DFT results

Formula & Space group & System & Method & EA [eV] \\
\hline
SnCs2BrI3(100) surface & Immm, No. 71 & t_film = 5.8 Å & AM05 & 2.77 \\